Calculated properties

crystal; system; method; remark; result
a-In–Ga–Zn–O with cation ratio In:Ga:Zn = 3:2:1; "O atom (bonded to 1 In, 1 Ga and 2 Zn; 2.87 Å from the defect) at an O vacancy holding one H (charge +1; as H on metal; the missing O was bonded to 1 In, 1 Ga and 2 Zn; nearest metals Ga at 1.9 Å, Zn at 2.3 Å, In at 2.5 Å, Zn at 2.6 Å and Ga at 3.2 Å)"; r2SCAN; "not checked against measurements; a learned potential made the glass; includes a lasting rearrangement of the glass; without the cell's charged background, about 0.2 eV higher per unit of positive charge; with the core hole its sign may differ"; "O 1s XPS binding energy shift (initial-state approximation) referenced to the mean of all O sites in the defect-free film -0.34 eV; ΔEB(O 1s, initial state) with respect to the same site in the defect-free cell 0.22 eV"
amorphous ternary oxide containing indium and gallium in a mole ratio of 1 to 5; "O atom (bonded to 3 Ga; 2.84 Å from the defect) at an O vacancy holding two H (charge +2; as one H on metal and a hydroxyl; the missing O was bonded to 3 Ga; nearest metals Ga at 1.8 Å, Ga at 2.1 Å, Ga at 2.1 Å, Ga at 3.1 Å and Ga at 3.6 Å)"; r2SCAN; "not checked against measurements; a learned potential made the glass; without the cell's charged background, about 0.2 eV higher per unit of positive charge; with the core hole its sign may differ"; "O 1s XPS binding energy shift (initial-state approximation) referenced to the mean of all O sites in the defect-free film 0.08 eV; ΔEB(O 1s, initial state) with respect to the same site in the defect-free cell 0.22 eV"
amorphous ternary oxide containing gallium and zinc in a mole ratio of 5 to 1; "O atom (bonded to 4 Ga; 2.76 Å from the defect) at interstitial H (charge +1; as a hydroxyl; nearest metals Ga at 2.3 Å, Ga at 2.4 Å, Ga at 2.5 Å, Ga at 2.6 Å and Ga at 3.4 Å)"; r2SCAN; "not checked against measurements; a learned potential made the glass; includes a lasting rearrangement of the glass; without the cell's charged background, about 0.2 eV higher per unit of positive charge; with the core hole its sign may differ"; "O 1s XPS binding energy shift (initial-state approximation) referenced to the mean of all O sites in the defect-free film 0.41 eV; ΔEB(O 1s, initial state) with respect to the same site in the defect-free cell 0.45 eV"
Ga2O3 with an amorphous structure; "O atom (bonded to 3 Ga; 2.99 Å from the defect) at interstitial H (charge +1; as a hydroxyl; nearest metals Ga at 2.3 Å, Ga at 2.3 Å, Ga at 2.5 Å, Ga at 2.5 Å and Ga at 3.1 Å)"; r2SCAN; "not checked against measurements; a learned potential made the glass; without the cell's charged background, about 0.2 eV higher per unit of positive charge; with the core hole its sign may differ"; "O 1s XPS binding energy shift (initial-state approximation) referenced to the mean of all O sites in the defect-free film 0.40 eV; ΔEB(O 1s, initial state) with respect to the same site in the defect-free cell -0.05 eV"
amorphous ternary oxide containing indium and zinc in a mole ratio of 5 to 1; "O atom (bonded to 4 In; 3.11 Å from the defect) at interstitial H (charge -1; as a hydroxyl; nearest metals In at 2.5 Å, In at 2.5 Å, In at 2.6 Å, In at 2.9 Å and In at 2.9 Å)"; r2SCAN; "not checked against measurements; a learned potential made the glass; the structure isn't a minimum in HSE06; it may ionize in a larger cell; metals trap two of the electrons, and in HSE06 such forms are almost never as stable as charge +1; includes a lasting rearrangement of the glass; without the cell's charged background, about 0.2 eV higher per unit of positive charge; with the core hole its sign may differ"; "O 1s XPS binding energy shift (initial-state approximation) referenced to the mean of all O sites in the defect-free film 0.45 eV; ΔEB(O 1s, initial state) with respect to the same site in the defect-free cell -0.03 eV"
amorphous ternary oxide containing gallium and zinc in a mole ratio of 2 to 1; "O atom (bonded to 2 Ga and 1 Zn; 3.47 Å from the defect) at an O vacancy (charge +2; the missing O was bonded to 2 Ga and 1 Zn; nearest metals Ga at 2.0 Å, Ga at 2.3 Å, Zn at 2.5 Å, Ga at 3.1 Å and Ga at 3.4 Å)"; r2SCAN; "not checked against measurements; a learned potential made the glass; includes a lasting rearrangement of the glass; without the cell's charged background, about 0.2 eV higher per unit of positive charge; with the core hole its sign may differ"; "O 1s XPS binding energy shift (initial-state approximation) referenced to the mean of all O sites in the defect-free film -0.36 eV; ΔEB(O 1s, initial state) with respect to the same site in the defect-free cell -0.37 eV"
amorphous In-Zn oxide (In:Zn = 1:1); "O atom (bonded to 4 Zn; 3.47 Å from the defect) at an O vacancy (charge 0; the missing O was bonded to 1 In and 3 Zn; nearest metals In at 1.5 Å, Zn at 1.9 Å, Zn at 2.2 Å, Zn at 2.9 Å and Zn at 3.3 Å)"; r2SCAN; "not checked against measurements; a learned potential made the glass; with the core hole its sign may differ"; "O 1s XPS binding energy shift (initial-state approximation) referenced to the mean of all O sites in the defect-free film -0.05 eV; ΔEB(O 1s, initial state) with respect to the same site in the defect-free cell 0.02 eV"
amorphous ternary oxide containing gallium and zinc in a mole ratio of 1 to 5; "O atom (of a hydroxyl; neighbours Zn at 2.02 Å (which has 4 O), Zn at 2.10 Å (4 O), Zn at 2.10 Å (4 O); H at 0.968 Å; 0.97 Å from the defect) at an O vacancy holding two H (charge +2; as one H on metal and a hydroxyl; the missing O was bonded to 1 Ga and 3 Zn; nearest metals Ga at 1.8 Å, Zn at 1.9 Å, Zn at 2.5 Å, Ga at 3.2 Å and Zn at 3.2 Å)"; r2SCAN; "not checked against measurements; a learned potential made the glass; without the cell's charged background, about 0.2 eV higher per unit of positive charge; with the core hole its sign may differ"; "O 1s XPS binding energy shift (initial-state approximation) referenced to the mean of all O sites in the defect-free film 1.29 eV; ΔEB(O 1s, initial state) with respect to the same site in the defect-free cell 1.36 eV"
amorphous ternary oxide containing indium and zinc in a mole ratio of 1 to 3; O atom (neighbours Zn at 1.91 Å (which has 4 O), Zn at 1.92 Å (4 O), In at 2.09 Å (6 O)), no defects, quench #6; r2SCAN; "not checked against measurements; a learned potential made the glass"; O 1s XPS binding energy shift (initial-state approximation) referenced to the mean of all O sites in the defect-free film -0.30 eV
a-InGaZnO4 at a low density of 4.75 g/cm³; "O atom (bonded to 1 In and 2 Ga; to 2 Ga and 1 Zn without the defect; 2.61 Å from the defect) at an O vacancy holding two H (charge 0; as two H on metals; the missing O was bonded to 2 In, 1 Ga and 1 Zn; nearest metals In at 2.0 Å, Ga at 2.3 Å, Zn at 2.6 Å, In at 2.6 Å and Zn at 3.5 Å)"; r2SCAN; "not checked against measurements; a learned potential made the glass; includes a lasting rearrangement of the glass; with the core hole its sign may differ"; "O 1s XPS binding energy shift (initial-state approximation) referenced to the mean of all O sites in the defect-free film 0.10 eV; ΔEB(O 1s, initial state) with respect to the same site in the defect-free cell -0.41 eV"
a-In–Ga–Zn–O with cation ratio In:Ga:Zn = 1:1:2; "O atom (bonded to 1 In, 1 Ga and 1 Zn; 3.09 Å from the defect) at an O vacancy (charge 0; the missing O was bonded to 2 In and 1 Ga; nearest metals Ga at 1.5 Å, In at 1.7 Å, In at 2.2 Å, Ga at 3.3 Å and Ga at 3.5 Å)"; r2SCAN; "not checked against measurements; a learned potential made the glass; with the core hole its sign may differ"; "O 1s XPS binding energy shift (initial-state approximation) referenced to the mean of all O sites in the defect-free film -0.33 eV; ΔEB(O 1s, initial state) with respect to the same site in the defect-free cell -0.11 eV"
amorphous ternary oxide containing gallium and zinc in a mole ratio of 1 to 1; "O atom (neighbours Ga at 1.93 Å (which has 5 O), Ga at 1.95 Å (4 O), Zn at 2.01 Å (4 O), Zn at 2.22 Å (4 O); 2.64 Å from the defect) at an O vacancy (charge 0; the missing O was bonded to 1 Ga and 3 Zn; nearest metals Zn at 1.4 Å, Zn at 1.8 Å, Zn at 2.1 Å, Ga at 2.2 Å and Ga at 3.5 Å)"; r2SCAN; "not checked against measurements; a learned potential made the glass; with the core hole its sign may differ"; "O 1s XPS binding energy shift (initial-state approximation) referenced to the mean of all O sites in the defect-free film 0.31 eV; ΔEB(O 1s, initial state) with respect to the same site in the defect-free cell 0.67 eV"